Crystal & Case & Functional & Electron affinity [eV] & experimental value \\
\hline
tetragonal HfO$_2$ & (100) slab, d$_{slab}$ = 8.9 Å & revPBE & 1.73 & HfO2 (phase not stated): electron affinity 2.5 eV \\